First-principles data

D03 Ta3W [Fm-3m], (110) facet by r2SCAN → γ_surf 2.79 J m-2
Zr-Ti-Re compound Zr3Ti5Re [P1] by r2SCAN → K0 110 GPa
vanadium molybdenum selenide V2MoSe [P4/nmm] by r2SCAN → enthalpy of formation -0.37 eV/atom
lithium calcium nickel oxide Li2Ca3NiO6 [C2/m] by r2SCAN → net spin moment 0.00 Bohr magnetons per atom
yttrium copper telluride YCuTe2 [P3m1], temperature: 300 by Boltzmann equation in r2SCAN → mean κ_lat at T = 300 K obtained by solving the phonon Boltzmann equation with r2SCAN force constants 3.87 W/(m·K), smallest eigenvalue of the κL tensor at 300 K (r2SCAN-BTE) 3.11 W/(m·K), highest-to-lowest directional ratio of lattice thermal conductivity κl at 300 K obtained by solving the BTE with r2SCAN force constants 1.37, mean fractional phonon linewidth at T = 300 K from r²SCAN Boltzmann transport calculations 2.04 %, fractional contribution of intermode tunnelling to κph at T = 300 K from the phonon Boltzmann equation in r2SCAN 2.25 %
yttrium tantalum oxide Y6TaO12 [R-3] by r2SCAN, with independent particles → imaginary part of the film's refractive index at 365 nm 0.01, optical constant n of the film at a wavelength of 365 nm 2.00
TaNb9O [P4/mmm], (001) surface by r2SCAN → γ_surf 1.30 J m-2
Cd2HfO4 [Pnma] by r2SCAN → volume 12.9 Å3/atom
wurtzstannite copper cadmium germanium sulfide by HSE06 → calculated lowest direct bandgap 1.68 eV, calculated fundamental gap including spin–orbit effects 1.67 eV; vs experiment: band gap = 2.05 eV (orthorhombic)
tantalum niobium telluride Ta7Nb11Te24 [P2/m] by rev-vdW-DF2 → volume 23.8 Å3/atom
molybdenum difluoride dioxide [R3c], (10-11) facet by r2SCAN → γ_surf 0.16 J m-2
chromium rhodium oxide Cr3Rh2O12 [Pbcn] by r2SCAN+U → enthalpy of formation -1.43 eV/atom
PtSe [P42/mmc], (110) surface by r2SCAN → γ_surf 0.85 J m-2
silver(I,III) oxide [P42/m] by r2SCAN → density 7.60 g/cc, E_compound − E_competing phases 14 meV per atom, atomisation energy per atom 3.00 eV/atom, total DOS at the Fermi energy 0.52 per eV per atom; vs experiment: AgO (P21/c): density = 7.44 g/cm³ (298 K)
α-germanium selenide, (001) facet by r2SCAN+rVV10 → γ_surf 0.35 J m-2
Ga2Ti3V2O12 [C2/m] by r2SCAN+U → largest atomic magnetic moment 1.51 μB, net magnetization 0.00 T, min(E_non-FM) − EFM -5 meV per magnetic atom
calcium neodymium telluride CaNd2Te4 [I-42d] by r2SCAN+rVV10 → volume 30.9 Å3/atom
Ca-Mg-Sn-Bi compound CaMg4SnBi2 [R-3m], temperature: 300 by r2SCAN → r2SCAN Boltzmann-transport lattice thermal conductivity κl along the best-conducting direction at 300 K 4.87 W/(m·K), directionally averaged lattice thermal conductivity κl at 300 K for a monoisotopic composition (Peierls–Boltzmann equation, r2SCAN) 4.65 W/(m·K), four-phonon (4ph) share of scattering among the phonons responsible for heat transport at 300 K from the Peierls–Boltzmann equation in r2SCAN 9.3 %, Λ50 at 300 K (phonon BTE, r2SCAN) 49.4 nm, BTE-calculated LTC along the a axis at 300 K using r2SCAN 4.87 W/(m·K), r2SCAN lattice thermal conductivity κL in the b direction at 300 K from the phonon Boltzmann equation 4.87 W/(m·K)
Rh-Ir-Al compound RhIrAl6 [P-6m2] by r2SCAN → calculated band gap 0.00 eV
Li17Mg5Pd7Ge7Te4 [R3m] by r2SCAN+rVV10, for the best-conducting or the mean polarisation (remark: above a zero of ε1 at 1.84 eV that is too damped to count) → lowest plasmon energy ħω_p (highest-conductivity or averaged polarization) 14.29 eV
Rb2CdGeS4 [Pca21], temperature: 300 by Boltzmann equation in r2SCAN+rVV10 → mean fractional phonon linewidth ⟨Γ/ω⟩ at T = 300 K from vdW-corrected r²SCAN 7.8 %, relative coherence contribution to the lattice thermal conductivity at 300 K (dispersion-corrected r2SCAN) 64 %
Hf2O3Se [P21] by DD-RSH-CAM with spin-orbit coupling → calculated band gap 4.23 eV
RbBaSb [Pnma], temperature: 300 by Boltzmann equation in PET-MAD, on a structure that the potential relaxed and DFT didn't → fractional contribution of the wave-like channel to κph at T = 300 K from the BTE using a machine-learning potential (MLP) 11.00 %, τ_4ph⁻¹/τ_tot⁻¹ for heat-carrying phonons at T = 300 K (machine-learned potential, Boltzmann equation) 14.0 %, phonon mean free path at 50% cumulative lattice thermal conductivity at 300 K (BTE, machine-learning potential) 9.4 nm, lattice thermal conductivity κa at 300 K (Boltzmann transport, ML potential) 0.68 W/(m·K), lattice contribution to the thermal conductivity along b at 300 K (Boltzmann transport, ML interatomic potential) 1.03 W/(m·K), lattice thermal conductivity along the c axis at 300 K (BTE, MLIP) 1.01 W/(m·K)
indium tungsten oxide InWO4 [P-3m1], element: O by HSE06, with a core hole → difference between the highest and lowest site-resolved oxygen 1s binding energies in HSE06 0.43 eV